| formula | symmetry | system | method | remark | substitution energy E_sub [eV] |
|---|---|---|---|---|---|
| RbLiTe (rubidium lithium telluride) | P4/nmm | cesium replacing rubidium, 1 in 16 | MS1 | doubtful: it includes the strain energy of another functional's geometry | 0.03 |
| Ca-Mg-La compound CaMgLa2 | P4/mmm | strontium replacing calcium, 1 in 8 | rMS-RPBEl | doubtful: it includes the strain energy of another functional's geometry | 0.20 |
| In2Ga4Te5Se | - | antimony replacing tellurium (site 3 of 5) in a sheet, 1 in 15 | GGA-PBEsol | doubtful | 1.43 |
| Ti4SnC2P | P-6m2 | tungsten replacing titanium (site 2 of 2), 1 in 16 | rev-vdW-DF2 | doubtful: it includes the strain energy of another functional's geometry | 1.52 |
| Ge5Te6 | C2/m | Sb substituting for Ge (site 1 of 3), 1 in 15 | SevenNet-0 (machine-learned potential) | - | -0.08 |
| Fe-Sn compound FeSn2 | Fmmm | silicon replacing tin (site 2 of 2), 1 in 24 | DFT-LDA | doubtful: it includes the strain energy of another functional's geometry | 0.17 |
| Ti-Ir-Rh compound Ti2Ir3Rh3 | P-6m2 | vanadium replacing titanium (site 2 of 2), 1 in 6 | PET-OMat-S (machine-learned potential) | - | 0.80 |
| KLi2LuSb2 (potassium lithium lutetium antimonide) | P-3m1 | magnesium replacing lithium, 1 in 18 | r²SCAN+D3(BJ)-ATM+SOC | - | 1.25 |
| La3HfSb5 (lanthanum hafnium antimonide) | P63/mcm | zirconium replacing lanthanum, 1 in 12 | r2SCAN meta-GGA | - | 2.32 |
| La-Ga compound La3Ga | P63/mmc | silicon replacing gallium, 1 in 6 | WC | doubtful: it includes the strain energy of another functional's geometry | -0.25 |
| Ca-Pd-Ga compound CaPd2Ga3 | P6/mmm | aluminum replacing gallium, 1 in 18 | HSE06 hybrid DFT | doubtful: it includes the strain energy of another functional's geometry | -0.21 |
| Ge5Si2C | Pm | phosphorus replacing germanium (site 3 of 5), 1 in 20 | GGA-PBEsol | - | 0.65 |
| Tl2InTiCl6 (thallium indium titanium chloride) | R-3 | platinum replacing titanium, 1 in 4 | r2SCAN meta-GGA | - | 5.30 |
| Zr4O (zirconium oxide) | Pm-3m | sulfur replacing oxygen, 1 in 7 | DFT-LDA | doubtful: it includes the strain energy of another functional's geometry | 3.34 |
| ordered Ba0.75Ca0.25Te | Cmmm | chlorine replacing tellurium (next to 5 Ba and 1 Ca), 1 in 16 | PET-OMat-S (machine-learned potential) | - | -0.90 |
| Zr2Ti2VN5 | R-3m | Sn substituting for Zr, 1 in 8 | r²SCAN+SOC | doubtful: the cells may differ in a second way, such as a distortion that only some of them made, so their differences needn't come from the stated change | 6.49 |
| Cu2ZnGeTe4 | I-42m | manganese replacing germanium, 1 in 4 | mBEEF | doubtful: it includes the strain energy of another functional's geometry | -0.42 |
| HfNb2WC3 (hafnium niobium tungsten carbide) | R3m | molybdenum replacing niobium (3-fold site), 1 in 14 | rev-vdW-DF2 | doubtful: it includes the strain energy of another functional's geometry | 0.35 |
| Ba2Au4Ga3Sb | P-4m2 | As substituting for Sb, 1 in 4 | N12 | doubtful: it includes the strain energy of another functional's geometry | 0.21 |
| Li-Sc-Pd-Sn compound LiScPdSn | F-43m | lead replacing tin, 1 in 8 | GGA-PBEsol | - | 0.79 |
| Co-Al compound Co3Al | Fm-3m | iridium replacing cobalt (next to 4 Al and 4 Co), 1 in 24 | HSE06 hybrid DFT | doubtful: it includes the strain energy of another functional's geometry | -0.77 |
| YPt2B (yttrium platinum boride) | P3212 | palladium replacing platinum, 1 in 18 | TM | doubtful: it includes the strain energy of another functional's geometry | 0.46 |
| Cu2ZnSnSe4 | I-42m | Bi substituting for Se, 1 in 16 | SG4 | doubtful: it includes the strain energy of another functional's geometry | 1.59 |
| ordered Mg2.5Zn0.5Ga | P63/mmc | indium replacing zinc, 1 in 6 | GGA-PBEsol | - | 0.34 |
| Co2AlSi2 (cobalt aluminum silicide) | P-3m1 | germanium replacing aluminum, 1 in 9 | HSE06 hybrid DFT | - | 0.84 |
| zinc blende HgSe | F-43m | lithium replacing mercury, 1 in 16 | GGA-PBEsol | - | -1.08 |
| Hf3Si2 (hafnium silicide) | P4/mbm | bismuth replacing silicon, 1 in 12 | r²SCAN-L | doubtful: it includes the strain energy of another functional's geometry | 2.57 |
| AgCuHgSiS4 | I-4 | antimony replacing sulfur, 1 in 16 | r²SCAN+D3(BJ) | doubtful: it includes the strain energy of another functional's geometry | 2.07 |
| La2Zn3AlGe4 (lanthanum zinc aluminum germanide) | C222 | silicon replacing germanium (site 1 of 3), 1 in 12 | r2SCAN meta-GGA | - | 0.24 |
| K2CaHfSe4 (potassium calcium hafnium selenide) | P2/m | rubidium replacing potassium (site 2 of 2), 1 in 8 | HSE06 hybrid DFT | doubtful: it includes the strain energy of another functional's geometry | 0.23 |
| Cs2CaF4 (cesium calcium fluoride) | I4/mmm | barium replacing cesium, 1 in 10 | r2SCAN meta-GGA | - | 0.93 |
| HfTiGe2O8 | Pm | sulfur replacing oxygen (site 7 of 8), 1 in 32 | SevenNet-0 (machine-learned potential) | doubtful: the cells may differ in a second way, such as a distortion that only some of them made, so their differences needn't come from the stated change | 3.18 |